DFT results

r2SCAN+rVV10 gives Pt5RhTe12 (space group C2/m) a calculated Eg^SOC of 0.00 eV.

HSE06 gives BaSbI (space group #63) a calculated Eg^SOC of 0.00 eV.